When Lu2C3N6 (C2/m) is calculated with r2SCAN, the density is 5.895 g/cm³, the mean distance to the nearest neighbour is 1.414 Å, the lattice constant a is 14.04 Å, the lattice constant b is 3.672 Å, the lattice constant c is 5.161 Å and the β of the conventional cell is 95.81 °.

When Ta2Si (P4/nmm) is calculated with r2SCAN, the density is 13.13 g/cm³, the mean distance to the nearest neighbour is 2.607 Å, the lattice constant a is 3.727 Å, the lattice constant c is 7.102 Å and the mean distance from the Ta site to its first shell of neighbours is 2.672 Å. Experiment gives Ta2Si (C16, I4/mcm) a density of 13.5 g/cm³.

We ran r2SCAN on SiGeSe4O12 (P-1) and found that its density is 4.113 g/cm³, its mean distance to the nearest neighbour is 1.727 Å, its lattice constant a is 4.993 Å, its lattice constant b is 6.838 Å, its lattice constant c is 7.198 Å and its mean distance from Ge to its 6 nearest neighbours is 1.887 Å.

When LaPtBiO6 (P312) is calculated with r2SCAN, the density is 8.056 g/cm³, the mean distance to the nearest neighbour is 2.066 Å, the lattice constant a is 5.424 Å, the lattice constant c is 5.169 Å and the mean distance from the Bi site to its 6 nearest neighbours is 2.134 Å.